Simulation summary

one-shot HSE06 on r2SCAN+rVV10 orbitals and geometries run on free-standing (111) slab of monoclinic (P21/c) HfO2 with 8 cation layers, bare (remark: this method missed its lab check; the k-mesh can miss a band edge) finished: IP (bulk VBM, average of both sides) = 8.13 eV
HSE06 on r2SCAN+rVV10 geometries run on a free-standing (100) film of 8 cation layers cut from polar orthorhombic (Pca21) ZrO2, polar axis c, with 2 × (O replaced by 2 F) on each face per 26 Å² cell (remark: this method missed its lab check; the k-mesh can miss a band edge) finished: IP (bulk VBM, average of both sides) = 10.26 eV
r2SCAN+rVV10 run on free-standing (-101) slab of monoclinic (P21/c) Hf0.5Zr0.5O2 with 8 cation layers, Hf and Zr in alternate planes, with 1 × (O replaced by NH) on each face per 35 Å² cell (remark: the same calculation in HSE06 missed its lab check; sensitive to the arrangement of H; the k-mesh can miss a band edge) finished: IP (bulk VBM, average of both sides) = 6.35 eV